Computed values

Y2Ti2Fe15 (space group R-3m, rhombohedral)
functional: DFT-r2SCAN
net magnetic moment μ: 1.76 μB/atom

Cs2AgCuF6 (space group I4/mmm)
functional: DFT-r2SCAN
net magnetic moment μ: 0.00 μB/atom